In on the Sc site (5-fold site) in trigonal Sc5Te3 (space group P-31m, No. 162) (on 1 of 30 sublattice sites) was studied in r2SCAN, where its DOS near EF (about ±0.4 eV) equals 0.789 states/eV per atom. Within PBEsol, orthorhombic Co8GeTa15 (space group Imm2, No. 44) (remark: doubtful: the average over energy may be far from the value at the Fermi level itself, and can even change the other way) is found to have a DOS near EF (about ±0.4 eV) of 0.912 states/eV per atom. A neutral vacancy on the Ti sublattice (site 2 of 3) in orthorhombic In6Ti5 (space group Immm, No. 71) (supercell of 33 atoms) was studied in LDA, where its DOS near EF (about ±0.4 eV) equals 0.888 states/eV per atom. Within PBEsol, a neutral vacancy on the Ni sublattice (next to 8 Ni and 4 Pd) in tetragonal Ni5Pd4 (space group I4/mmm, No. 139) (supercell of 27 atoms) is found to have a DOS near EF (about ±0.4 eV) of 1.452 states/eV per atom, a spin polarization ratio near the Fermi energy of -59.15 % and a maximum local spin moment of 0.856 μB. trigonal Co3GaMn2 (space group P-3m1, No. 164) was studied in SOGGA, where its DOS near EF (about ±0.4 eV) equals 0.721 states/eV per atom, its spin polarization ratio near the Fermi energy equals 70.22 % and its maximum local spin moment equals 2.655 μB. Co on the Pt site in tetragonal Pt2Ta (space group I4/mmm, No. 139) (on 1 of 18 sublattice sites) was studied in HSE06, where its DOS near EF (about ±0.4 eV) equals 0.263 states/eV per atom. body-centered cubic vanadium metal was studied in LDA, where its DOS near EF (about ±0.4 eV) equals 1.643 states/eV per atom. orthorhombic C2Ge5Si9 (space group Pmm2, No. 25) was studied in HSE06, where its DOS near EF (about ±0.4 eV) equals 0.013 states/eV per atom. Li2IrCl6 (space group R-3) was studied in rev-vdW-DF2, where its DOS near EF (about ±0.4 eV) equals 0.627 states/eV per atom, its spin polarization ratio near the Fermi energy equals -23.52 % and its maximum local spin moment equals 0.510 μB. A neutral Sc-on-Zn antisite in tetragonal Sc2SnZn2 (space group P4/mbm, No. 127) (supercell of 30 atoms) was studied in r2SCAN, where its DOS near EF (about ±0.4 eV) equals 0.515 states/eV per atom. Within r2SCAN, Pb on the Fe site (site 2 of 2) in orthorhombic Fe3O4 (triiron tetraoxide) (space group Amm2, No. 38) (on 1 of 18 sublattice sites) is found to have a DOS near EF (about ±0.4 eV) of 0.235 states/eV per atom, a spin polarization ratio near the Fermi energy of -19.58 %, a M_tot per cell of 5.97 μB and a maximum local spin moment of 3.892 μB. Within r2SCAN, tetragonal FeGaPt2 (space group I4/mmm, No. 139) is found to have a DOS near EF (about ±0.4 eV) of 0.450 states/eV per atom, a spin polarization ratio near the Fermi energy of -53.34 % and a maximum local spin moment of 3.253 μB. Within HSE12, Pd2SbTe3 (space group P-3) is found to have a DOS near EF (about ±0.4 eV) of 0.340 states/eV per atom. Mg on the Ag site (next to 12 Ag) in cubic Ag7Ni (space group Fm-3m, No. 225) (on 1 of 28 sublattice sites) was studied in r2SCAN, where its DOS near EF (about ±0.4 eV) equals 0.344 states/eV per atom. Co substituting for Pd (site 1 of 4) in Pd13Al9 (space group P-3m1) (1 in 26) was studied in HSE06, where its DOS near EF (about ±0.4 eV) equals 0.233 states/eV per atom, its spin polarization ratio near the Fermi energy equals -0.35 %, its M_tot per cell equals 2.018 μB and its maximum local spin moment equals 2.064 μB. cubic Ag7Al (space group Fm-3m, No. 225) was studied in r2SCAN (remark: doubtful), where its DOS near EF (about ±0.4 eV) equals 0.231 states/eV per atom.